DFT results

Within transition-state theory on r²SCAN+rVV10, MoO2Cl2 adsorbed on a full inhibitor layer of acetylacetone (enol) (bound by Hacac → C5H7O2* + H*; 0.7 per nm²) on amorphous SiO2 with 4.1 OH per nm² (1.45 nm² cell, gas at 10 Pa) (remark: not checked against measurements; one patch of a glass that a learned potential made; the slab has a lower form; with estimated vibrations) is found to have a log10 of the equilibrium fractional coverage by the intact molecule, ignoring reactions (400 °C) of -6.4.